dimer-reconstructed (100) face of Si₀.₅Ge₀.₅ with OH bound to each dimer's silicon atom and H to its germanium partner, alternating sides along the row, etch step (*GeH)(*Si)2Si(OH) + HF(g) + H2O(g) → (*GeH)(*Si)SiF(OH) + *SiH + H2O(g) (HF breaking the Si-Si back bond, with H2O as the proton's relay), 1.22 nm² surface cell, reaction at Si breaking its 2.35 Å bond, initial-state bond distances 1.66 Å (O), 2.35 Å (Si), 2.36 Å (Si) and 2.47 Å (Ge) / r²SCAN+rVV10 (remark: its k-points omit Γ, so the gap may be too wide; one random arrangement of the alloy) / E_HOMO − E_vac of the slab before reaction -4.73 eV / lowest unoccupied level of the slab relative to the vacuum level before reaction -3.24 eV
dried amorphous SiO2, with strained, exposed Si and 1.4 free OH per nm², reaction O-H* + InMe3 → O-InMe2* + CH4 (first ligand exchange), cell area 1.45 nm² / r²SCAN+rVV10 (remark: one patch of a glass that a learned potential made) / ε_HOMO of the product slab relative to the vacuum level after removal of any volatile product -6.78 eV / E_LUMO of the reacted slab vs. vacuum (any gas-phase product removed) -2.18 eV / change in slab dipole per cell along the outward normal from before to after the step, once any volatile product has left 0.02 e Å